Q: What does r2SCAN+rVV10 give for the band of the Si-O stretch of O bonded to Mo and Si (mixed with the Mo-O stretch of O bonded to Mo and Si; one mode per cell) at the reacting site after the step O-MoCl4* + BEt3 → O-MoEtCl3* + BEt2Cl (earlier: MoCl5 binds at O-H and loses Cl as HCl) on Q³ α-cristobalite SiO2(101) surface (4.9 SiOH nm⁻²) (1.6 nm² supercell) (remark: not checked against measurements; the product may have lower forms)?
A: The integrated IR absorption intensity per cell, polarised along the surface normal is 520 km/mol.